First-principles data

With PBE, we obtain for Al2 Ga1 N4 Sc1 (P3m1, trigonal) an electron band mass of 1.00 m_e.